Calculations on Tl2PbZrSe4 (space group C2/c) with r²SCAN with spin–orbit coupling yield a r2SCAN Eg w/ SOC of 0.64 eV.
Calculations on rhombohedral yttrium bismuth oxide YBi3O6 (space group #148) with r²SCAN with spin–orbit coupling yield a VB spin splitting of 0.00 meV, a k-linear spin-splitting coefficient of the valence band of 0.00 eV Å, a SOC-induced conduction-band spin splitting of 0.00 meV and a spin-splitting coefficient αCB of 0.00 eV Å.
Calculations on triclinic barium palladium fluoride BaPdF5 (space group #2) with r2SCAN yield a me* at 2° from [101] of 1.4 m₀ and a me* at 14° from the (010) plane normal of 12 m₀.
With HSE06, we obtain for NaAm(CO3)2 (space group Pmc21) a calculated bandgap energy of 3.20 eV.
Calculations on cubic rubidium magnesium bromide Rb6MgBr8 (space group #225) with r²SCAN+rVV10 yield an average Rb Bader charge of 0.84 e, an average Mg Bader charge of 1.72 e and an average Br Bader charge of -0.85 e.
Calculations on orthorhombic SrNiSn4 intermetallic (space group #63) with r2SCAN yield a colour parameter L* of 85, a CIELAB a* of 1, a CIELAB b* of 2 and a metric chroma C*ab of 3.
Calculations on tetragonal Zr2PtAu3 intermetallic (space group #99) with r2SCAN yield an E_f of -0.81 eV atom⁻¹.
Calculations on trigonal Sr6NiPt intermetallic (space group #163) with r2SCAN yield an average volume per atom of 41.9 Å3/atom.